Computed values

When a C atom (in C4H10AlO; bonded to 3 H and C; one of 2 alike) of the adsorbed product of the step O-H* + AlMe2(OiPr) → O-AlMe(OiPr)* + CH4 on hydroxylated hexagonal La2O3(0001) (10.0 OH/nm²) (coverage 0.83 per nm²) is calculated with r²SCAN on r²SCAN+rVV10 geometries (remark: one of several forms of this termination; the surface is metastable, as it has a lower form; the product may have lower forms; a little less sure, as it converged slowly), the C Bader charge (core-hole state, incl. hole charge) is -1.10 e and the increase in the adsorbate's Bader electron population with the core hole (an overestimate of the charge transfer) is 0.08.
We ran PBEsol on W diffusion along the coincidence interface of Rh(111) with Ta-terminated WC-type TaN(0001) (matched at 16:13 surface cells, rotated by 13.9°, TaN strained by 1.5% and 1.5%) (remark: the same calculation in r2SCAN missed its lab check; an idealized interface) and found that its substitutional tungsten energy relative to the most stable tungsten state there is 0.00 eV.